DFT results

- trigonal MoWCSi (P31m): PBE (remark: doubtful: it includes the strain energy of another functional's geometry) energy of mixing from Mo2CSi and W2CSi in the P-6m2 structure -4.388 meV/atom